Calculated properties

compound & symmetry & system & theory & mean outward relaxation of the nearest neighbours around the defect [Å] & maximum host-atom displacement [Å] \\
\hline
Hf4CuSi & P4/mcc & neutral Si vacancy (V_Si), periodic cell with 24 atoms & DFT-r2SCAN & 0.006 & 0.048 \\